DFT results

gas-phase reaction GeMe3(OAc) → GeMe3 + OAc by PBE0-D3(BJ) → shortest Ge-O distance to the leaving ligand in the reactant 1.850 Å, longest Ge-O distance to the leaving ligand in the reactant 2.896 Å, total Wiberg-Mayer bond order to the leaving ligand 0.67, relaxed force constant of the bond that breaks 259 N/m, Bader charge on the leaving ligand in the reactant -0.72 e, electronic dissociation energy to unrelaxed fragments 446 kJ/mol